Simulation summary

crystal & symmetry & functional & result & expt. \\
\hline
LaTaO4 & C2/c & first-order quasi-harmonic phonons in HSE06 (with r2SCAN's k-mesh correction) & fraction of the positive expansion contribution compensated by NTE modes (mode Grüneisen parameter γ$_{i}$ < 0) at 300 K, calculated with HSE06 0.00 %; HSE06 axial thermal expansivity along a at T = 300 K -0.6 ×10⁻⁶ K⁻¹; coefficient of linear thermal expansion α$_{b}$ along b at 300 K calculated with the HSE06 hybrid functional 15.6 ×10⁻⁶ K⁻¹; thermal expansion coefficient along the c axis at 300 K (HSE06) 13.7 ×10⁻⁶ K⁻¹; lowest principal CTE at 300 K (HSE06) -7.0 ×10⁻⁶ K⁻¹; largest principal thermal expansion coefficient α$_{max}$ (HSE06, 300 K) 22.7 ×10⁻⁶ K⁻¹ & LaTaO4 (layered perovskite): linear thermal expansion coefficient 5.33 10⁻⁶/K (dilatometry) \\
Cu$_{3}$Ga & P6$_{3}$/mmc & first-order quasi-harmonic phonons in HSE06 (with r2SCAN's k-mesh correction) & fraction of the positive expansion contribution compensated by NTE modes (mode Grüneisen parameter γ$_{i}$ < 0) at 300 K, calculated with HSE06 0.00 % & - \\